Relaxed structures from a DFT study of Sn on Si's site at the C core of the 90° Shockley partial in SiC (F-43m)

They can include metastable forms and reference structures, such as a clean host or a free molecule. Learned potentials proposed many of the starting structures, and made any amorphous part.

The defect in the dipole's cell (C288Si287Sn), relaxed in r2SCAN:
576
Lattice="15.0888 -15.1411 0.0158 16.9147 15.1411 -0.0209 0 0 12.3218" pbc="T T T"
Si 17.459 -12.285 0.013
C 12.052 -10.411 0.014
Si 13.836 -9.776 0.012
C 8.439 -7.864 0.013
C 13.823 -7.88 0.008
Si 15.608 -7.253 0.006
C 15.644 -5.363 0.005
C 20.922 -5.388 0.004
Si 22.693 -4.797 0.019
Si 6.601 -4.69 0.011
Si 17.431 -4.735 0.003
C 22.735 -2.916 0.018
C 6.526 -2.8 0.006
C 17.536 -2.846 0
Si 2.88 -2.196 0.01
Si 14.034 -2.196 0.002
C 2.627 -0.309 0.029
C 14.294 -0.313 0.003
Si 0.827 0.321 -0.002
Si 6.053 0.362 0.017
C 16.279 2.21 -0.003
C 27.262 2.162 0.009
Si 18.08 2.841 -0.006
Si 29.042 2.831 -0.001
Si 12.825 2.897 -0.001
C 18.154 4.732 0
C 23.548 4.687 0.027
C 12.868 4.762 0.005
Si 14.631 5.375 0.002
Si 19.951 5.354 0.005
Si 25.345 5.355 -0.003
C 9.34 7.237 -0.005
C 14.638 7.251 0.005
C 19.968 7.253 0.002
Si 11.104 7.846 0.017
Si 16.403 7.883 -0.002
Si 21.756 7.89 0.007
C 11.081 9.708 0.043
C 16.368 9.767 -0.008
C 21.732 9.791 -0.003
Si 12.832 10.338 -0.004
Si 18.131 10.406 -0.008
C 18.037 12.295 -0.017
Si 14.472 12.896 -0.017
Si 10.915 0.501 0.138
Si 23.543 2.759 0.062
Si 24.495 -2.342 0.153
C 25.001 -0.525 0.549
C 26.499 -0.581 1.13
Si 8.815 0.506 1.166
C 9.411 -2.728 1.449
C 20.03 -10.369 1.531
Si 16.507 -9.77 1.548
C 11.131 -7.871 1.547
C 16.492 -7.883 1.546
C 21.774 -7.886 1.537
Si 18.262 -7.252 1.544
Si 23.544 -7.3 1.548
Si 12.933 -7.244 1.549
C 18.291 -5.37 1.543
C 7.55 -5.289 1.548
C 12.968 -5.345 1.548
Si 20.065 -4.756 1.544
Si 9.368 -4.654 1.508
Si 14.773 -4.726 1.546
C 20.146 -2.872 1.539
C 14.879 -2.834 1.547
Si 26.948 -2.367 1.513
Si 16.696 -2.204 1.539
Si 11.339 -2.148 1.527
C 22.163 -0.384 1.489
C 16.936 -0.318 1.526
Si 18.76 0.31 1.498
Si 30.217 0.306 1.508
C 3.261 2.228 1.534
C 13.648 2.219 1.54
C 18.962 2.198 1.527
C 8.449 2.319 1.466
Si 15.426 2.849 1.54
Si 20.796 2.804 1.533
Si 26.257 2.794 1.542
Si 4.983 2.903 1.517
Si 10.201 2.946 1.524
C 15.497 4.735 1.542
C 20.848 4.71 1.542
C 26.235 4.712 1.527
C 10.22 4.794 1.537
Si 6.696 5.399 1.507
Si 11.99 5.378 1.543
Si 17.276 5.366 1.54
C 17.293 7.256 1.54
C 22.668 7.256 1.55
Si 13.749 7.869 1.546
Si 19.073 7.89 1.54
C 13.716 9.746 1.546
C 19.043 9.786 1.536
Si 15.469 10.385 1.532
Si 20.822 10.432 1.536
C 15.383 12.264 1.517
Si 17.119 12.925 1.52
C 16.918 14.819 1.506
C 13.048 -12.935 1.556
Si 14.815 -12.294 1.554
C 14.739 -10.403 1.551
Si 11.134 -9.783 1.552
Si 7.543 -7.221 1.559
C 23.537 -5.454 1.556
Si 25.285 -4.849 1.62
C 3.827 -2.813 1.556
Si 21.919 -2.277 1.551
Si 5.612 -2.142 1.569
C 5.34 -0.256 1.614
C 11.757 -0.298 1.589
Si 3.485 0.343 1.564
Si 13.501 0.329 1.558
Si 22.655 5.331 1.567
C 11.99 7.24 1.554
C 25.246 -3.01 1.702
C 24.389 2.111 1.653
Si 23.914 0.228 1.853
C 9.093 -0.275 2.893
Sn 27.399 0.279 2.901
Si 8.602 -2.1 3.022
C 29.457 -0.387 3.03
Si 21.338 0.267 3.018
Si 7.579 2.946 3.015
C 7.58 4.8 3.042
C 15.715 -12.928 3.092
Si 17.465 -12.287 3.094
C 12.066 -10.38 3.092
C 17.395 -10.403 3.088
Si 13.845 -9.762 3.09
Si 19.15 -9.762 3.081
C 8.441 -7.868 3.098
C 13.83 -7.872 3.087
C 19.131 -7.889 3.082
Si 20.895 -7.277 3.079
Si 10.237 -7.219 3.086
Si 15.612 -7.249 3.086
C 15.648 -5.361 3.084
C 20.902 -5.419 3.084
C 10.257 -5.294 3.072
Si 22.668 -4.851 3.09
Si 12.082 -4.698 3.087
Si 17.433 -4.734 3.083
Si 6.653 -4.632 3.094
C 22.674 -3.023 3.087
C 27.848 -2.881 3.093
C 12.165 -2.801 3.096
C 17.535 -2.847 3.08
C 6.647 -2.666 3.093
Si 2.871 -2.198 3.09
Si 14.025 -2.189 3.09
Si 19.324 -2.224 3.076
C 2.631 -0.308 3.089
C 14.297 -0.307 3.111
C 19.544 -0.336 3.056
Si 0.833 0.32 3.073
Si 10.865 0.348 3.091
Si 16.104 0.323 3.085
C 11.016 2.237 3.059
C 16.286 2.211 3.077
C 21.659 2.156 3.096
C 5.823 2.351 3.069
C 27.227 2.376 3.076
Si 18.088 2.84 3.072
Si 12.79 2.854 3.075
Si 29.045 2.874 3.069
C 12.847 4.734 3.082
C 18.161 4.734 3.077
C 23.547 4.684 3.129
Si 25.348 5.349 3.09
Si 9.343 5.397 3.073
Si 14.62 5.361 3.081
Si 19.958 5.358 3.082
C 14.631 7.242 3.084
C 9.339 7.25 3.081
C 19.978 7.264 3.08
Si 11.109 7.845 3.1
Si 16.399 7.879 3.08
Si 21.772 7.907 3.085
C 11.091 9.699 3.126
C 16.363 9.765 3.076
C 21.764 9.831 3.076
Si 12.827 10.364 3.089
Si 18.127 10.404 3.074
C 18.03 12.294 3.066
Si 14.499 12.888 3.058
Si 6.016 0.501 3.216
Si 23.535 2.756 3.187
Si 24.356 -2.356 3.266
C 23.848 -0.515 3.732
Si 8.108 0.511 4.251
C 22.302 -0.504 4.402
C 8.439 2.321 4.55
C 13.037 -12.935 4.625
Si 14.81 -12.298 4.631
C 14.737 -10.405 4.63
C 20.029 -10.365 4.631
Si 11.15 -9.761 4.635
Si 16.506 -9.773 4.629
C 11.141 -7.858 4.626
C 16.49 -7.886 4.627
C 21.777 -7.883 4.62
Si 18.26 -7.255 4.623
Si 23.546 -7.288 4.636
Si 7.542 -7.221 4.64
Si 12.938 -7.24 4.626
C 18.287 -5.376 4.623
C 23.541 -5.436 4.643
C 7.549 -5.293 4.634
C 12.973 -5.345 4.623
Si 20.06 -4.769 4.622
Si 9.365 -4.657 4.624
Si 14.776 -4.726 4.624
C 20.134 -2.895 4.62
C 3.81 -2.831 4.625
C 14.886 -2.839 4.624
C 9.403 -2.73 4.62
Si 21.905 -2.331 4.61
Si 16.698 -2.204 4.62
Si 5.577 -2.143 4.63
C 16.938 -0.319 4.62
Si 3.423 0.335 4.649
Si 13.437 0.34 4.647
Si 18.74 0.314 4.601
Si 30.197 0.307 4.592
C 3.254 2.228 4.624
C 13.637 2.221 4.62
C 18.949 2.204 4.616
Si 15.424 2.846 4.616
Si 20.776 2.82 4.62
Si 4.979 2.909 4.621
Si 10.195 2.901 4.598
C 15.494 4.733 4.62
C 20.84 4.721 4.627
C 10.216 4.766 4.608
C 26.27 4.75 4.638
Si 22.647 5.344 4.65
Si 6.699 5.398 4.593
Si 11.985 5.368 4.625
Si 17.276 5.363 4.618
C 11.988 7.233 4.636
C 17.291 7.252 4.619
C 22.665 7.263 4.631
Si 13.748 7.866 4.624
Si 19.071 7.885 4.62
C 13.717 9.742 4.624
C 19.039 9.779 4.614
Si 15.468 10.387 4.619
Si 20.817 10.422 4.615
C 15.381 12.27 4.611
Si 17.119 12.927 4.608
C 16.92 14.822 4.602
Si 25.297 -4.837 4.683
C 25.27 -2.99 4.741
Si 26.951 -2.293 4.655
Si 11.296 -2.151 4.651
C 26.681 -0.439 4.685
C 5.166 -0.282 4.683
C 11.576 -0.267 4.694
C 24.559 2.144 4.749
Si 26.325 2.857 4.66
Si 24.967 0.249 4.993
C 7.827 -0.282 5.961
Si 21.508 0.26 6.046
Si 8.32 -2.134 6.094
C 19.63 -0.339 6.1
C 29.366 -0.341 6.134
Si 27.565 0.262 6.12
C 21.688 2.159 6.137
C 5.874 2.256 6.146
Si 7.588 2.933 6.102
C 7.579 4.788 6.128
Si 9.345 5.384 6.147
Si 14.473 12.902 6.145
C 15.711 -12.926 6.175
Si 17.46 -12.284 6.175
C 12.054 -10.409 6.173
C 17.396 -10.397 6.17
Si 13.837 -9.775 6.172
Si 19.148 -9.743 6.163
C 8.439 -7.864 6.184
C 13.823 -7.88 6.168
C 19.137 -7.87 6.164
Si 15.609 -7.253 6.167
Si 20.906 -7.257 6.161
Si 10.24 -7.23 6.168
C 15.645 -5.362 6.166
C 20.926 -5.384 6.166
C 10.272 -5.32 6.153
Si 22.699 -4.791 6.182
Si 6.601 -4.689 6.174
Si 12.091 -4.71 6.163
Si 17.432 -4.734 6.163
C 22.749 -2.905 6.184
C 27.85 -2.93 6.176
C 6.526 -2.8 6.168
C 12.195 -2.82 6.162
C 17.537 -2.845 6.161
Si 2.879 -2.196 6.176
Si 14.033 -2.196 6.163
Si 19.335 -2.222 6.151
C 2.627 -0.309 6.2
C 14.294 -0.313 6.164
Si 0.828 0.322 6.176
Si 16.092 0.322 6.151
Si 6.053 0.362 6.179
C 16.279 2.21 6.158
C 27.266 2.165 6.171
C 11.072 2.346 6.153
Si 18.08 2.841 6.154
Si 23.541 2.762 6.23
Si 29.043 2.833 6.159
Si 12.825 2.897 6.16
C 18.155 4.732 6.161
C 23.547 4.69 6.192
C 12.868 4.763 6.165
Si 14.631 5.376 6.162
Si 19.951 5.355 6.165
Si 25.345 5.354 6.175
C 9.34 7.238 6.157
C 14.638 7.253 6.164
C 19.968 7.253 6.163
Si 11.105 7.846 6.179
Si 16.403 7.883 6.161
Si 21.756 7.89 6.168
C 11.083 9.708 6.207
C 16.368 9.768 6.159
C 21.732 9.792 6.158
Si 12.83 10.346 6.169
Si 18.131 10.406 6.156
C 18.037 12.295 6.151
Si 24.518 -2.331 6.336
Si 10.915 0.501 6.299
C 25.038 -0.507 6.801
Si 8.815 0.506 7.327
C 26.579 -0.495 7.504
C 9.411 -2.728 7.61
C 22.158 -0.383 7.647
C 8.449 2.318 7.627
C 13.053 -12.935 7.712
Si 14.815 -12.295 7.714
C 14.738 -10.405 7.711
C 20.031 -10.368 7.692
Si 11.13 -9.799 7.715
Si 16.506 -9.771 7.709
C 11.129 -7.882 7.709
C 16.491 -7.885 7.707
C 21.776 -7.884 7.698
Si 12.929 -7.251 7.71
Si 18.261 -7.252 7.705
Si 23.546 -7.297 7.71
Si 7.542 -7.22 7.723
C 18.291 -5.37 7.704
C 23.542 -5.45 7.718
C 7.549 -5.289 7.711
C 12.966 -5.35 7.709
Si 20.065 -4.756 7.705
Si 9.367 -4.655 7.671
Si 14.771 -4.729 7.707
C 20.145 -2.871 7.699
C 3.828 -2.813 7.719
C 14.878 -2.836 7.708
Si 21.918 -2.274 7.712
Si 26.964 -2.334 7.72
Si 16.695 -2.205 7.699
Si 5.612 -2.142 7.731
Si 11.339 -2.149 7.688
C 11.758 -0.298 7.75
C 16.934 -0.319 7.686
Si 3.487 0.344 7.729
Si 13.501 0.328 7.719
Si 18.758 0.31 7.657
Si 30.178 0.31 7.679
C 3.262 2.229 7.697
C 13.648 2.219 7.701
C 18.96 2.198 7.688
Si 26.264 2.734 7.717
Si 15.426 2.848 7.7
Si 20.793 2.804 7.694
Si 4.983 2.904 7.678
Si 10.201 2.945 7.685
C 15.497 4.734 7.701
C 20.846 4.71 7.704
C 26.24 4.675 7.703
C 10.221 4.793 7.698
Si 22.652 5.334 7.729
Si 6.697 5.4 7.668
Si 11.99 5.377 7.704
Si 17.276 5.365 7.701
C 11.991 7.239 7.716
C 17.293 7.255 7.701
C 22.667 7.257 7.711
Si 13.75 7.867 7.707
Si 19.073 7.889 7.701
C 13.718 9.742 7.709
C 19.044 9.785 7.698
Si 15.466 10.39 7.698
Si 20.823 10.431 7.697
C 15.374 12.277 7.687
Si 17.112 12.928 7.687
C 16.892 14.82 7.684
Si 25.293 -4.846 7.784
C 5.341 -0.255 7.777
C 24.378 2.111 7.82
C 25.263 -3.005 7.875
Si 23.901 0.233 8.041
C 9.094 -0.275 9.054
Si 27.393 0.265 9.114
C 17.394 -10.403 9.249
Si 19.149 -9.762 9.242
C 13.822 -7.886 9.248
C 19.131 -7.89 9.243
Si 15.607 -7.256 9.246
Si 20.895 -7.277 9.24
Si 10.235 -7.226 9.246
C 15.644 -5.366 9.245
C 20.902 -5.42 9.244
C 10.257 -5.298 9.233
Si 12.081 -4.701 9.248
Si 17.43 -4.736 9.243
C 22.671 -3.024 9.246
C 17.531 -2.849 9.24
Si 19.32 -2.226 9.236
Si 8.602 -2.1 9.183
C 19.54 -0.337 9.216
C 29.277 -0.338 9.176
Si 0.825 0.322 9.235
Si 16.104 0.322 9.246
Si 21.331 0.266 9.178
C 11.016 2.237 9.22
C 16.286 2.21 9.238
C 27.241 2.167 9.227
C 5.823 2.352 9.23
Si 18.087 2.839 9.233
Si 29.031 2.82 9.225
Si 7.579 2.947 9.176
Si 12.791 2.853 9.236
C 12.848 4.732 9.243
C 18.16 4.733 9.239
C 7.58 4.8 9.203
Si 25.349 5.335 9.249
Si 9.343 5.397 9.234
Si 14.62 5.358 9.241
Si 19.956 5.357 9.243
C 9.339 7.249 9.242
C 14.632 7.238 9.244
C 19.978 7.263 9.241
Si 16.399 7.878 9.241
Si 21.771 7.908 9.247
C 16.363 9.766 9.237
C 21.764 9.831 9.237
Si 18.127 10.404 9.235
C 18.029 12.294 9.227
Si 14.466 12.913 9.217
C 15.715 -12.927 9.253
Si 17.465 -12.287 9.255
C 12.049 -10.42 9.252
Si 13.833 -9.781 9.25
C 8.44 -7.877 9.258
Si 22.668 -4.85 9.25
Si 6.652 -4.631 9.255
C 27.85 -2.911 9.261
C 12.165 -2.803 9.257
C 6.648 -2.665 9.254
Si 2.869 -2.198 9.251
Si 14.024 -2.19 9.251
C 2.626 -0.307 9.251
C 14.296 -0.308 9.272
Si 10.866 0.347 9.252
C 21.655 2.156 9.257
Si 23.528 2.763 9.345
C 23.543 4.687 9.29
Si 11.109 7.841 9.261
C 11.092 9.693 9.288
Si 12.829 10.35 9.253
Si 24.352 -2.352 9.42
Si 6.019 0.502 9.377
C 23.825 -0.516 9.876
Si 8.109 0.511 10.412
C 22.294 -0.508 10.563
C 26.716 -0.384 10.675
Si 30.151 0.306 10.737
C 8.439 2.321 10.711
C 16.89 14.822 10.748
C 13.036 -12.94 10.789
Si 14.808 -12.301 10.792
C 14.733 -10.41 10.792
C 20.029 -10.364 10.791
Si 11.148 -9.778 10.792
Si 16.503 -9.775 10.789
C 11.139 -7.869 10.786
C 16.487 -7.888 10.787
C 21.777 -7.883 10.781
Si 18.257 -7.257 10.783
Si 23.546 -7.288 10.797
Si 7.541 -7.221 10.796
Si 12.935 -7.246 10.787
C 18.284 -5.378 10.784
C 23.542 -5.434 10.803
C 7.549 -5.293 10.793
C 12.971 -5.35 10.783
Si 20.057 -4.771 10.782
Si 25.3 -4.833 10.84
Si 9.364 -4.658 10.784
Si 14.775 -4.729 10.785
C 20.128 -2.897 10.779
C 3.811 -2.832 10.785
C 14.884 -2.841 10.785
C 9.403 -2.731 10.78
Si 21.898 -2.335 10.767
Si 26.956 -2.279 10.784
Si 11.296 -2.151 10.812
Si 16.696 -2.205 10.781
Si 5.577 -2.143 10.79
C 5.168 -0.282 10.842
C 16.937 -0.32 10.781
Si 3.425 0.335 10.807
Si 13.437 0.34 10.808
Si 18.739 0.313 10.763
C 3.255 2.229 10.784
C 13.637 2.22 10.781
C 18.948 2.203 10.777
Si 15.424 2.845 10.777
Si 20.774 2.819 10.782
Si 26.334 2.812 10.798
Si 4.979 2.909 10.782
Si 10.195 2.9 10.759
C 15.494 4.732 10.781
C 20.839 4.72 10.788
C 26.276 4.718 10.783
C 10.216 4.765 10.769
Si 22.645 5.345 10.81
Si 6.699 5.398 10.754
Si 11.985 5.366 10.786
Si 17.276 5.362 10.779
C 11.989 7.23 10.797
C 17.292 7.251 10.78
C 22.664 7.263 10.791
Si 13.751 7.859 10.784
Si 19.071 7.885 10.781
C 13.721 9.729 10.782
C 19.04 9.778 10.774
Si 15.465 10.39 10.775
Si 20.817 10.422 10.775
C 15.373 12.282 10.762
Si 17.113 12.929 10.764
C 25.273 -2.981 10.894
C 11.576 -0.268 10.855
C 24.552 2.143 10.897
Si 24.965 0.254 11.086
C 7.827 -0.282 12.122
Si 21.509 0.257 12.208
Si 27.551 0.26 12.191
C 15.709 -12.926 12.333
C 17.395 -10.398 12.33
Si 19.147 -9.744 12.324
C 19.135 -7.872 12.324
Si 20.904 -7.26 12.322
Si 10.24 -7.23 12.325
C 10.272 -5.32 12.312
Si 12.091 -4.71 12.323
C 27.854 -2.942 12.31
C 12.195 -2.82 12.322
Si 19.334 -2.223 12.313
Si 8.32 -2.135 12.254
C 19.631 -0.34 12.262
C 29.352 -0.345 12.299
Si 16.092 0.322 12.313
C 21.69 2.157 12.298
C 5.874 2.256 12.306
C 11.072 2.346 12.314
Si 7.588 2.933 12.263
C 7.579 4.788 12.288
Si 9.344 5.384 12.308
